First-principles data

Crystal; Case; Functional; Remark; Result
surface reaction MoF₆(ads) + B(ads) → MoF₅(ads) + BF(ads) on Mo(110) bearing 23.2 preadsorbed B per nm²; 1.12 nm² cell; optB88-vdW//rev-vdW-DF2; "the same calculation in rev-vdW-DF2 missed its lab check on clean surfaces' barriers; a ligand has nearly left the adsorbed molecule; only an estimate, as no saddle converged; the top lies below the separated reactants or products"; reverse barrier height, E_b,rev, from products at infinite separation on the surface 1.81 eV
surface reaction H₂(ads) → 2 H(ads) on Ru(0001) with 1.3 preadsorbed EtCp ligands per nm²; 1.59 nm² cell; RPBE//rev-vdW-DF2; -; "reverse barrier height, E_b,rev, from products at infinite separation on the surface 0.41 eV; transition-state energy referenced to the vapor-phase reactant -0.05 eV"
reaction Si2H6* → SiH3SiH2* + H* on Si-terminated CoSi2(111) precovered with 3.6 CO per nm²; 1.12 nm² cell; RPBE//rev-vdW-DF2; -; "reverse barrier height, E_b,rev, from products at infinite separation on the surface 1.09 eV; transition-state energy referenced to the vapor-phase reactant 1.06 eV"
hydrogen transfer to the surface (SiH₂Cl₂* → SiHCl₂* + H*) on Si-terminated C54-TiSi₂(111) with an initial Br adatom density of 8.8 nm⁻²; 1.36 nm² cell; optB88-vdW//rev-vdW-DF2; "the same calculation in rev-vdW-DF2 missed its lab check on clean surfaces' barriers; the surface itself rearranges; the layer rearranges into a higher form than its reference, and a lower one may exist; an adsorbed state may be short-lived; the layer has a lower arrangement that the search missed; counts from the reactant's rearranged layer; the top may be too high, as its layer is in a higher form than the reactant's; the search may have missed a lower arrangement of the layer; may include a further rebuilding of the surface; the layer is metastable"; reverse barrier height, E_b,rev, from products at infinite separation on the surface 1.59 eV
MoSi₂(112) surface reaction HN(CH₃)₂* → N(CH₃)₂* + H* (tetragonal structure, Si-terminated slab, 14.5 at./nm² of preadsorbed Si); 1.24 nm² cell; RPBE//rev-vdW-DF2; the layer is metastable; "reverse barrier height, E_b,rev, from products at infinite separation on the surface 1.62 eV; transition-state energy referenced to the vapor-phase reactant 0.18 eV; change in apparent activation energy relative to the clean surface, both measured from the gas phase -0.18 eV"
reaction CHC* → CH* + C* on Co/Si-terminated CoSi(100) precovered with 12.8 Si per nm²; 1.17 nm² cell; r2SCAN+rVV10//rev-vdW-DF2; "the same calculation in rev-vdW-DF2 missed its lab check on clean surfaces' barriers; the surface itself rearranges; the barrier may be too high, as the path starts above the reactants' lowest state; the products may have a lower form, or attract; the slab's lower magnetic state isn't used"; reverse barrier height, E_b,rev, from products at infinite separation on the surface 0.85 eV
NH₃* → NH₂* + H* on Rh(111) already carrying 6.0 × 10¹⁴ N adatoms/cm²; 1.01 nm² cell; RPBE//rev-vdW-DF2; "the layer rearranges into a lower form than its reference; the layer has a lower arrangement that the search missed"; reverse barrier height, E_b,rev, from products at infinite separation on the surface 1.06 eV
reaction Sc(cyclo[CCHCHCHCH])* → Sc* + cyclo[CCHCHCHCH]* on Al/Sc-terminated Al3Sc(111) precovered with 10.3 N per nm²; 1.16 nm² cell; rev-vdW-DF2; "this method missed its lab check on clean surfaces' barriers; the surface itself rearranges; the barrier may be far too high, as the path may not begin at the reactant's lowest pose; the saddle has no imaginary mode on a rigid slab; the layer rearranges into a higher form than its reference, and a lower one may exist; may include a further rebuilding of the surface"; reverse barrier height, E_b,rev, from products at infinite separation on the surface 1.40 eV
reaction Ni(acac)* → Ni* + acac* on Al/Ni-terminated NiAl(110) precovered with 6.4 O per nm²; 0.94 nm² cell, acac: acetylacetonate; RPBE//rev-vdW-DF2; "the saddle has no imaginary mode on a rigid slab; the search may have missed a lower arrangement of the layer"; "reverse barrier height, E_b,rev, from products at infinite separation on the surface 0.49 eV; change in apparent activation energy relative to the clean surface, both measured from the gas phase 0.00 eV"
the reaction Al(CH3)3* → Al(CH3)2* + CH3* on Al-terminated θ-CuAl2(001) precovered with 15.7 Al per nm²; 1.46 nm² cell; RPBE//rev-vdW-DF2; "the surface itself rearranges; the top lies below the separated reactants or products"; "reverse barrier height, E_b,rev, from products at infinite separation on the surface 0.51 eV; transition-state energy referenced to the vapor-phase reactant -0.14 eV; change in apparent activation energy relative to the clean surface, both measured from the gas phase -0.23 eV"
reaction Ir(acac)3* → Ir(CH3C(O)CC(CH3)O)(acac)2* + H* on Ir(111) precovered with 23.6 B per nm²; 1.61 nm² cell, acac: acetylacetonate; rev-vdW-DF2; "this method missed its lab check on clean surfaces' barriers; the surface itself rearranges; the layer rearranges into a higher form than its reference, and a lower one may exist; the search may have missed a lower arrangement of the layer"; reverse barrier height, E_b,rev, from products at infinite separation on the surface 4.73 eV
dissociation of adsorbed RuF₄ into adsorbed RuF₃ and F on the C-covered, Al-terminated RuAl(100) surface (7.4 C nm⁻²); 1.07 nm² cell; RPBE//rev-vdW-DF2; "the surface itself rearranges; the layer rearranges into a lower form than its reference; the layer has a lower arrangement that the search missed; the search may have missed a lower arrangement of the layer; further bonds break past the saddle"; reverse barrier height, E_b,rev, from products at infinite separation on the surface 0.55 eV
reaction SiH3Cl* → SiH3* + Cl* on Si-terminated NiSi2(111) precovered with 3.3 (EtCp) per nm²; 1.54 nm² cell; rev-vdW-DF2; "this method missed its lab check on clean surfaces' barriers; the layer rearranges into a lower form than its reference; the layer has a lower arrangement that the search missed; the barrier may be too high, as the path starts above the reactants' lowest state; the surface itself rearranges; the search may have missed a lower arrangement of the layer"; reverse barrier height, E_b,rev, from products at infinite separation on the surface 1.50 eV